Relaxed structures from a DFT study of these cases, among others:
- the reaction 1/2 F2(g) → F(surface) on initially bare TiN(100), after adsorbing 1.4 F per nm²
- the reaction F(g) → F(surface) on initially bare TiN(100), after adsorbing 1.4 F per nm²
- the reaction HF(g) → F(surface) + 1/2 H2(g) on initially bare TiN(100), after adsorbing 1.4 F per nm²
- the removal of one surface atom as TiF(g) on initially bare TiN(100), after adsorbing 1.4 F per nm²
- the removal of one surface atom as Ti(g) on bare TiN(100)
- the reaction 1/2 F2(g) → F(surface) on initially bare TiN(100), after adsorbing 2.8 F per nm²
- the reaction F(g) → F(surface) on initially bare TiN(100), after adsorbing 2.8 F per nm²
- the reaction HF(g) → F(surface) + 1/2 H2(g) on initially bare TiN(100), after adsorbing 2.8 F per nm²

They can include metastable forms and reference structures, such as a clean host or a free molecule. Learned potentials proposed many of the starting structures, and made any amorphous part.

The surface at one coverage (FN32Ti32), relaxed in r2SCAN+rVV10 with the first 32 atoms held:
65
Lattice="8.4487 0 0 0 8.4487 0 0 0 26" pbc="T T F"
N 0 0 2
Ti 2.112 0 2
N 4.224 0 2
Ti 6.337 0 2
Ti 0 2.112 2
N 2.112 2.112 2
Ti 4.224 2.112 2
N 6.337 2.112 2
N 0 4.224 2
Ti 2.112 4.224 2
N 4.224 4.224 2
Ti 6.337 4.224 2
Ti 0 6.337 2
N 2.112 6.337 2
Ti 4.224 6.337 2
N 6.337 6.337 2
Ti 0 0 4.112
N 2.112 0 4.112
Ti 4.224 0 4.112
N 6.337 0 4.112
N 0 2.112 4.112
Ti 2.112 2.112 4.112
N 4.224 2.112 4.112
Ti 6.337 2.112 4.112
Ti 0 4.224 4.112
N 2.112 4.224 4.112
Ti 4.224 4.224 4.112
N 6.337 4.224 4.112
N 0 6.337 4.112
Ti 2.112 6.337 4.112
N 4.224 6.337 4.112
Ti 6.337 6.337 4.112
N 0 0 6.238
N 4.224 0 6.238
Ti 6.337 -0.001 6.219
Ti 0.001 2.112 6.219
N 2.112 2.112 6.244
Ti 4.224 2.112 6.219
N 6.337 2.112 6.238
N 0 4.225 6.238
N 4.224 4.225 6.238
Ti 6.337 4.226 6.219
Ti 2.112 4.259 6.21
Ti 0.034 6.337 6.21
Ti 4.19 6.337 6.21
N 6.337 6.337 6.244
Ti 2.112 8.415 6.21
N 2.112 6.337 6.271
Ti 0 0.001 8.227
Ti 4.225 0.001 8.227
Ti 2.113 2.112 8.222
Ti 6.336 2.112 8.231
Ti 0 4.224 8.226
Ti 4.225 4.224 8.226
Ti 6.337 6.337 8.222
N 2.112 0.013 8.341
N 2.112 4.213 8.342
N 4.237 6.337 8.341
N 8.436 6.337 8.341
N 0.002 2.112 8.38
N 4.222 2.112 8.38
N 6.337 4.227 8.38
N 6.337 8.447 8.38
Ti 2.113 6.337 8.539
F 2.112 6.337 10.354

The surface at one coverage (F2N32Ti32), relaxed in r2SCAN+rVV10 with the first 32 atoms held:
66
Lattice="8.4487 0 0 0 8.4487 0 0 0 26" pbc="T T F"
N 0 0 2
Ti 2.112 0 2
N 4.224 0 2
Ti 6.337 0 2
Ti 0 2.112 2
N 2.112 2.112 2
Ti 4.224 2.112 2
N 6.337 2.112 2
N 0 4.224 2
Ti 2.112 4.224 2
N 4.224 4.224 2
Ti 6.337 4.224 2
Ti 0 6.337 2
N 2.112 6.337 2
Ti 4.224 6.337 2
N 6.337 6.337 2
Ti 0 0 4.112
N 2.112 0 4.112
Ti 4.224 0 4.112
N 6.337 0 4.112
N 0 2.112 4.112
Ti 2.112 2.112 4.112
N 4.224 2.112 4.112
Ti 6.337 2.112 4.112
Ti 0 4.224 4.112
N 2.112 4.224 4.112
Ti 4.224 4.224 4.112
N 6.337 4.224 4.112
N 0 6.337 4.112
Ti 2.112 6.337 4.112
N 4.224 6.337 4.112
Ti 6.337 6.337 4.112
N 0.001 0 6.239
Ti 2.112 0 6.22
N 4.224 0 6.239
Ti 6.337 0 6.219
N 2.112 2.112 6.244
Ti 4.27 2.112 6.209
Ti 8.403 2.112 6.209
N 0.001 4.224 6.239
Ti 2.112 4.224 6.22
N 4.223 4.224 6.239
Ti 6.337 4.224 6.219
N 2.112 6.337 6.244
Ti 4.27 6.337 6.209
Ti 8.403 6.337 6.209
N 6.337 2.112 6.267
N 6.337 6.337 6.267
Ti 0.005 0 8.225
Ti 4.22 0 8.225
Ti 2.112 2.112 8.222
Ti 0.005 4.224 8.225
Ti 4.22 4.225 8.224
Ti 2.112 6.337 8.222
N 6.337 0 8.313
N 0.009 2.112 8.338
N 4.215 2.112 8.338
N 6.337 4.224 8.313
N 0.009 6.337 8.338
N 4.215 6.337 8.338
N 2.112 0 8.376
N 2.112 4.224 8.376
Ti 6.337 2.112 8.555
Ti 6.337 6.336 8.555
F 6.337 2.112 10.35
F 6.337 6.337 10.35

The surface at one coverage (F4N32Ti32), relaxed in r2SCAN+rVV10 with the first 32 atoms held:
68
Lattice="8.4487 0 0 0 8.4487 0 0 0 26" pbc="T T F"
N 0 0 2
Ti 2.112 0 2
N 4.224 0 2
Ti 6.337 0 2
Ti 0 2.112 2
N 2.112 2.112 2
Ti 4.224 2.112 2
N 6.337 2.112 2
N 0 4.224 2
Ti 2.112 4.224 2
N 4.224 4.224 2
Ti 6.337 4.224 2
Ti 0 6.337 2
N 2.112 6.337 2
Ti 4.224 6.337 2
N 6.337 6.337 2
Ti 0 0 4.112
N 2.112 0 4.112
Ti 4.224 0 4.112
N 6.337 0 4.112
N 0 2.112 4.112
Ti 2.112 2.112 4.112
N 4.224 2.112 4.112
Ti 6.337 2.112 4.112
Ti 0 4.224 4.112
N 2.112 4.224 4.112
Ti 4.224 4.224 4.112
N 6.337 4.224 4.112
N 0 6.337 4.112
Ti 2.112 6.337 4.112
N 4.224 6.337 4.112
Ti 6.337 6.337 4.112
N 0 0 6.239
Ti 2.112 0 6.217
N 4.224 0 6.239
Ti 6.337 0 6.216
Ti 0 2.112 6.216
Ti 4.224 2.112 6.216
N 0 4.224 6.239
Ti 2.112 4.224 6.216
N 4.224 4.224 6.239
Ti 6.337 4.224 6.217
Ti 0 6.337 6.216
Ti 4.224 6.337 6.216
N 2.112 2.112 6.255
N 6.337 2.112 6.255
N 2.112 6.337 6.255
N 6.337 6.337 6.255
Ti 0 0 8.22
Ti 4.224 0.001 8.22
Ti 0 4.225 8.22
Ti 4.225 4.224 8.22
N 2.112 0 8.309
N 6.337 0 8.309
N 0 2.112 8.309
N 4.224 2.112 8.309
N 2.112 4.225 8.309
N 6.337 4.225 8.309
N 0 6.337 8.309
N 4.224 6.337 8.309
Ti 2.112 2.113 8.568
Ti 6.337 2.112 8.568
Ti 2.113 6.336 8.568
Ti 6.336 6.337 8.568
F 2.112 2.113 10.339
F 6.337 2.112 10.339
F 2.112 6.337 10.339
F 6.336 6.337 10.339

The surface at one coverage (F6N32Ti32), relaxed in r2SCAN+rVV10 with the first 32 atoms held:
70
Lattice="8.4487 0 0 0 8.4487 0 0 0 26" pbc="T T F"
N 0 0 2
Ti 2.112 0 2
N 4.224 0 2
Ti 6.337 0 2
Ti 0 2.112 2
N 2.112 2.112 2
Ti 4.224 2.112 2
N 6.337 2.112 2
N 0 4.224 2
Ti 2.112 4.224 2
N 4.224 4.224 2
Ti 6.337 4.224 2
Ti 0 6.337 2
N 2.112 6.337 2
Ti 4.224 6.337 2
N 6.337 6.337 2
Ti 0 0 4.112
N 2.112 0 4.112
Ti 4.224 0 4.112
N 6.337 0 4.112
N 0 2.112 4.112
Ti 2.112 2.112 4.112
N 4.224 2.112 4.112
Ti 6.337 2.112 4.112
Ti 0 4.224 4.112
N 2.112 4.224 4.112
Ti 4.224 4.224 4.112
N 6.337 4.224 4.112
N 0 6.337 4.112
Ti 2.112 6.337 4.112
N 4.224 6.337 4.112
Ti 6.337 6.337 4.112
N 0 0 6.247
Ti 2.112 0 6.211
N 4.224 0 6.247
Ti 6.337 0 6.211
Ti 0 2.155 6.212
Ti 4.224 2.155 6.212
Ti 2.112 4.224 6.23
Ti 6.336 4.224 6.23
Ti 0 6.294 6.212
Ti 4.224 6.294 6.212
N 2.112 2.112 6.251
N 6.337 2.112 6.251
N 0 4.224 6.261
N 4.224 4.224 6.261
N 2.112 6.337 6.251
N 6.337 6.337 6.251
Ti 0.001 0 8.212
Ti 4.224 0 8.212
N 2.112 0 8.286
N 6.337 0 8.286
N 0 2.099 8.284
N 4.224 2.099 8.284
N 2.112 4.224 8.282
N 6.337 4.224 8.282
N 0 6.349 8.284
N 4.224 6.349 8.284
Ti 2.112 2.103 8.564
Ti 6.336 2.102 8.564
Ti -0.001 4.224 8.553
Ti 4.225 4.225 8.553
Ti 2.112 6.345 8.564
Ti 6.337 6.346 8.564
F 2.112 2.036 10.315
F 6.336 2.036 10.315
F 0 4.224 10.3
F 4.225 4.224 10.3
F 2.112 6.412 10.315
F 6.337 6.413 10.315

The surface at one coverage (F8N32Ti32), relaxed in r2SCAN+rVV10 with the first 32 atoms held:
72
Lattice="8.4487 0 0 0 8.4487 0 0 0 26" pbc="T T F"
N 0 0 2
Ti 2.112 0 2
N 4.224 0 2
Ti 6.337 0 2
Ti 0 2.112 2
N 2.112 2.112 2
Ti 4.224 2.112 2
N 6.337 2.112 2
N 0 4.224 2
Ti 2.112 4.224 2
N 4.224 4.224 2
Ti 6.337 4.224 2
Ti 0 6.337 2
N 2.112 6.337 2
Ti 4.224 6.337 2
N 6.337 6.337 2
Ti 0 0 4.112
N 2.112 0 4.112
Ti 4.224 0 4.112
N 6.337 0 4.112
N 0 2.112 4.112
Ti 2.112 2.112 4.112
N 4.224 2.112 4.112
Ti 6.337 2.112 4.112
Ti 0 4.224 4.112
N 2.112 4.224 4.112
Ti 4.224 4.224 4.112
N 6.337 4.224 4.112
N 0 6.337 4.112
Ti 2.112 6.337 4.112
N 4.224 6.337 4.112
Ti 6.337 6.337 4.112
N 0 0 6.248
Ti 2.112 0 6.23
N 4.224 0 6.248
Ti 6.337 0 6.23
Ti 0 2.112 6.23
N 2.112 2.112 6.248
Ti 4.224 2.112 6.23
N 6.337 2.112 6.248
N 0 4.224 6.248
Ti 2.112 4.224 6.23
N 4.224 4.224 6.248
Ti 6.337 4.224 6.23
Ti 0 6.337 6.23
N 2.112 6.337 6.248
Ti 4.224 6.337 6.23
N 6.337 6.337 6.248
N 2.112 0 8.266
N 6.337 0 8.266
N 0 2.112 8.266
N 4.224 2.112 8.266
N 2.112 4.224 8.266
N 6.337 4.224 8.266
N 0 6.336 8.266
N 4.224 6.336 8.266
Ti -0.001 -0.001 8.561
Ti 4.225 0.001 8.561
Ti 2.112 2.112 8.561
Ti 6.337 2.113 8.561
Ti 0.001 4.225 8.561
Ti 4.224 4.224 8.561
Ti 2.113 6.337 8.561
Ti 6.336 6.336 8.561
F 0 0.002 10.298
F 4.224 0.002 10.298
F 2.112 2.114 10.298
F 6.336 2.114 10.298
F 0 4.226 10.298
F 4.224 4.226 10.298
F 2.112 6.338 10.298
F 6.336 6.338 10.298

The surface at one coverage (F12N32Ti32), relaxed in r2SCAN+rVV10 with the first 32 atoms held:
76
Lattice="8.4487 0 0 0 8.4487 0 0 0 26" pbc="T T F"
N 0 0 2
Ti 2.112 0 2
N 4.224 0 2
Ti 6.337 0 2
Ti 0 2.112 2
N 2.112 2.112 2
Ti 4.224 2.112 2
N 6.337 2.112 2
N 0 4.224 2
Ti 2.112 4.224 2
N 4.224 4.224 2
Ti 6.337 4.224 2
Ti 0 6.337 2
N 2.112 6.337 2
Ti 4.224 6.337 2
N 6.337 6.337 2
Ti 0 0 4.112
N 2.112 0 4.112
Ti 4.224 0 4.112
N 6.337 0 4.112
N 0 2.112 4.112
Ti 2.112 2.112 4.112
N 4.224 2.112 4.112
Ti 6.337 2.112 4.112
Ti 0 4.224 4.112
N 2.112 4.224 4.112
Ti 4.224 4.224 4.112
N 6.337 4.224 4.112
N 0 6.337 4.112
Ti 2.112 6.337 4.112
N 4.224 6.337 4.112
Ti 6.337 6.337 4.112
F 8.436 0.013 6.11
F 2.099 2.125 6.11
F 6.349 2.099 6.11
F 0.013 4.211 6.11
F 4.211 4.237 6.11
F 2.125 6.323 6.11
F 6.323 6.349 6.11
F 4.237 8.436 6.11
Ti 4.175 0.049 8.052
Ti 2.162 2.063 8.052
Ti 6.287 2.161 8.052
Ti 4.274 4.175 8.052
Ti 8.399 4.274 8.052
Ti 6.386 6.287 8.052
Ti 2.063 6.386 8.052
Ti 0.049 8.399 8.052
N 2.112 0 8.161
N 6.337 0 8.191
N 0 2.112 8.191
N 4.224 2.112 8.161
N 2.112 4.224 8.191
N 6.336 4.224 8.161
N 0 6.337 8.161
N 4.224 6.337 8.191
Ti 6.337 0 10.085
N 8.432 0.016 10.142
Ti 0 2.112 10.085
N 2.096 2.128 10.141
N 6.353 2.096 10.142
N 0.016 4.208 10.141
Ti 2.112 4.224 10.085
N 4.208 4.241 10.142
N 2.129 6.32 10.142
Ti 4.224 6.337 10.085
N 6.32 6.353 10.142
N 4.241 8.432 10.142
Ti 2.112 0 10.392
Ti 4.224 2.112 10.392
Ti 6.336 4.224 10.392
Ti 0 6.336 10.392
F 2.112 0 12.168
F 4.224 2.112 12.168
F 6.337 4.224 12.168
F 0 6.336 12.168

The surface at one coverage (F12N32Ti32), relaxed in r2SCAN+rVV10 with the first 32 atoms held:
76
Lattice="8.4487 0 0 0 8.4487 0 0 0 26" pbc="T T F"
N 0 0 2
Ti 2.112 0 2
N 4.224 0 2
Ti 6.337 0 2
Ti 0 2.112 2
N 2.112 2.112 2
Ti 4.224 2.112 2
N 6.337 2.112 2
N 0 4.224 2
Ti 2.112 4.224 2
N 4.224 4.224 2
Ti 6.337 4.224 2
Ti 0 6.337 2
N 2.112 6.337 2
Ti 4.224 6.337 2
N 6.337 6.337 2
Ti 0 0 4.112
N 2.112 0 4.112
Ti 4.224 0 4.112
N 6.337 0 4.112
N 0 2.112 4.112
Ti 2.112 2.112 4.112
N 4.224 2.112 4.112
Ti 6.337 2.112 4.112
Ti 0 4.224 4.112
N 2.112 4.224 4.112
Ti 4.224 4.224 4.112
N 6.337 4.224 4.112
N 0 6.337 4.112
Ti 2.112 6.337 4.112
N 4.224 6.337 4.112
Ti 6.337 6.337 4.112
N 4.23 0.012 6.238
N 2.124 2.118 6.239
N 6.332 2.116 6.168
N 4.228 4.22 6.167
Ti 2.12 0.009 6.273
Ti 6.329 0.034 6.288
N 8.448 0.003 6.274
Ti 8.422 2.107 6.294
Ti 2.145 4.216 6.296
N 8.432 4.214 6.252
Ti 0 6.339 6.281
N 2.115 6.336 6.273
Ti 4.221 6.309 6.297
N 6.326 6.319 6.25
Ti 4.253 2.141 6.4
Ti 6.298 4.183 6.391
N 4.069 1.958 8.235
N 1.971 4.224 8.199
N 6.494 4.38 8.239
N 6.341 8.309 8.197
N 0.145 2.108 8.253
N 0.038 6.374 8.277
N 4.224 6.486 8.252
N 2.082 8.414 8.333
Ti 4.347 0.075 8.522
Ti 8.393 0.051 8.491
Ti 2.188 2.232 8.525
Ti 8.383 4.116 8.461
Ti 2.153 6.304 8.49
Ti 6.226 6.269 8.46
F 4.664 0.043 10.349
F 8.022 0.049 10.298
F 2.161 5.922 10.292
F 2.147 2.532 10.352
F 0.164 4.211 10.378
F 6.322 6.494 10.374
Ti 1.672 4.196 11.707
Ti 6.304 7.999 11.711
F 3.402 4.224 11.922
F 6.344 1.275 11.962
F 1.097 2.902 12.708
F 1.111 5.521 12.671
F 5.002 7.42 12.701
F 7.625 7.41 12.665

The surface at one coverage (F16N32Ti32), relaxed in r2SCAN+rVV10 with the first 32 atoms held:
80
Lattice="8.4487 0 0 0 8.4487 0 0 0 26" pbc="T T F"
N 0 0 2
Ti 2.112 0 2
N 4.224 0 2
Ti 6.337 0 2
Ti 0 2.112 2
N 2.112 2.112 2
Ti 4.224 2.112 2
N 6.337 2.112 2
N 0 4.224 2
Ti 2.112 4.224 2
N 4.224 4.224 2
Ti 6.337 4.224 2
Ti 0 6.337 2
N 2.112 6.337 2
Ti 4.224 6.337 2
N 6.337 6.337 2
Ti 0 0 4.112
N 2.112 0 4.112
Ti 4.224 0 4.112
N 6.337 0 4.112
N 0 2.112 4.112
Ti 2.112 2.112 4.112
N 4.224 2.112 4.112
Ti 6.337 2.112 4.112
Ti 0 4.224 4.112
N 2.112 4.224 4.112
Ti 4.224 4.224 4.112
N 6.337 4.224 4.112
N 0 6.337 4.112
Ti 2.112 6.337 4.112
N 4.224 6.337 4.112
Ti 6.337 6.337 4.112
F 0 0 6.09
F 4.224 0 6.09
F 2.112 2.112 6.09
F 6.336 2.112 6.09
F 0 4.224 6.09
F 4.224 4.224 6.09
F 2.112 6.336 6.09
F 6.337 6.337 6.09
Ti 4.225 0.001 8.062
Ti 2.108 2.108 8.063
Ti 6.338 2.112 8.063
Ti 0.001 4.225 8.063
Ti 4.221 4.22 8.063
Ti 2.114 6.337 8.063
Ti 6.333 6.332 8.062
Ti 8.445 8.444 8.062
N 2.112 -0.001 8.15
N 6.336 0 8.15
N 0 2.112 8.15
N 4.224 2.112 8.15
N 2.112 4.224 8.15
N 6.336 4.224 8.15
N 0 6.336 8.15
N 4.224 6.336 8.15
N 4.224 0 10.076
N 2.111 2.111 10.076
N 6.336 2.112 10.076
N 0 4.224 10.076
N 4.224 4.223 10.075
N 2.112 6.336 10.076
N 6.336 6.335 10.076
N -0.001 8.448 10.076
Ti 4.224 2.111 10.37
Ti 8.448 2.111 10.37
Ti 2.112 4.223 10.37
Ti 6.336 4.223 10.37
Ti 0 6.335 10.37
Ti 4.224 6.336 10.37
Ti 2.111 8.447 10.37
Ti 6.336 8.447 10.37
F 2.112 0 12.115
F 6.336 0.001 12.115
F 0 2.113 12.115
F 4.223 2.113 12.115
F 2.111 4.225 12.115
F 6.336 4.225 12.115
F -0.001 6.337 12.115
F 4.224 6.337 12.115
